First-principles data

Task: estimate the hybrid DFT (HSE06) result for a thin (100)-oriented layer of BaTiNiAs2 (about 12 Å thick, with Zr for the outermost Ti) (remark: doubtful).
Answer: EA 3.36 eV

Q: What does TASK give for the (11-20) CsLaSTe surface (R3m) (11.2 Å film)?
A: The EA is 1.10 eV.